r²SCAN+rVV10 run on Ni5Rh4Cr4 (space group I4/m) finished: calculated band gap = 0.0 eV
TASK run on HgPo (space group P3_121), (10-10) surface plane, film 13.3 angstroms in thickness finished: calculated band gap = 0.6 eV
HSE run on ZrAgIn2 (space group P4/mmm) finished: calculated band gap = 0.0 eV
GW (G₀W₀@r²SCAN) run on Pb3SSe2 (space group C2/m) finished: calculated band gap = 0.8 eV
HSEsol run on NbTaTi2N4 (space group I4/mmm), (100) surface plane, film 8.6 angstroms in thickness finished: calculated band gap = 0.0 eV
r²SCAN+SOC run on CuRuYLa (space group F-43m), (110) surface plane, film 9.8 angstroms in thickness finished: calculated band gap = 0.0 eV
HISS+SOC run on PbAt2 (space group P63mc), sheet, 4 layers finished: calculated band gap = 0.9 eV
HSE run on ThSb (space group Pm-3m), (110) surface, 8.1 Å film finished: calculated band gap = 0.0 eV
HSE run on Ag2Ca3F8 (space group P2/m), (100) surface plane, film 13.3 angstroms in thickness finished: calculated band gap = 3.8 eV
r²SCAN run on Ru5V4Sc (space group P4/mmm), (101) surface plane, film 11.8 angstroms in thickness finished: calculated band gap = 0.0 eV
r²SCAN run on InCu2LaGe (space group P4/nmm), (100) surface plane, film 8.5 angstroms in thickness finished: calculated band gap = 0.0 eV
GGA-PBEsol run on LaIr2PdAl4 (space group R-3m), (10-10) surface, 4.9 Å film finished: calculated band gap = 0.0 eV